Calculated properties

Crystal; Space group; Theory; Result
TiFe6Ge6; Immm; PBEsol+DMFT; "largest lasting moment of a d shell in the paramagnet 1.229 μB; largest instantaneous moment of a d shell 2.042 μB; mass enhancement of the quasiparticles 2.792"
monoclinic GeBiTe3; P2_1/m; SCAN; density of states within about 0.2 eV of the Fermi level 0.497 states/eV per atom